Compound; Symmetry; Case; Theory; Remark; Result
VBiO4; Cmcm; -; GGA-PBEsol; -; calculated band gap 2.0 eV
ordered Sc0.2Al0.4Ga0.4N; I-4m2; Imm2-ordered, unlike-pair fraction 0%; r²SCAN; -; calculated band gap 2.9 eV
C16H24I4CuN2; C2; -; r2SCAN+D3(BJ); -; maximum site-projected spin moment 0.372 Bohr magnetons
Pb4CdS4Se; R3m; +2.25% [11-20] uniaxial strain, lateral dimensions fixed; GGA-PBEsol; -; me* 0.15 m_e
Ni2Mo3Nb4; P-3m1; -1.5% [1-100] uniaxial strain; r²SCAN; -; avg. transverse strain εT 0.588 %
ordered Hf0.2Ti0.8N; I4/mmm; -; LDA+SOC; -; D(E) averaged from about 0.2 eV below to about 0.2 eV above EF 0.423 states/eV per atom
CoCu2I4; Fmm2; -; r²SCAN; -; distance from Cu to its farthest first-shell neighbor 2.608 Å
AlAgU; P63/mmc; -; HSE06; doubtful: it includes the strain energy of another functional's geometry; formation energy per atom -0.2 eV per atom